DFT results

With r2SCAN+rVV10, we obtain for a surface Mo atom (bonded to 10 Mo, and to C of the adsorbate; level with the adsorbate-free surface's top heavy atom; one of 2 alike) beside reacted GaEt3 (split into C4H10Ga (on Mo) and C2H5 (on Mo)) on clean Mo(110) (adsorbed at a surface density of 0.89 × 10¹⁴ per cm²) (remark: other products may be lower) a minimum Mo–Mo bond length of 2.67 Å, a maximum Mo–Mo bond length of 3.12 Å and a surface–adsorbate Mo–C bond length of 2.46 Å.